We ran r2SCAN+rVV10 on a short-circuited thin-film capacitor of (001)-oriented P4mm BaTiO₃ contacted by the SrO planes of two SrRuO₃(001) electrodes (17 cation planes thick, ending in TiO2, cubic perovskite SrRuO3 strained to fit the film, abrupt single-domain model, with Zr in place of all the outermost cations at its top interface, polarized away from the top interface, at the interface that the polarization points toward) (remark: not checked against measurements) and found that its area-normalised count of contacts from film titanium to electrode oxygen is 6.4 per nm², its minimum distance between Ti in the film and O in the electrode is 1.83 Å, its avg. contact length, film Ti to electrode O is 1.83 Å, its area-normalised count of contacts from film oxygen to electrode strontium is 25.4 per nm², its minimum distance between O in the film and Sr in the electrode is 2.81 Å and its avg. contact length, film O to electrode Sr is 2.81 Å.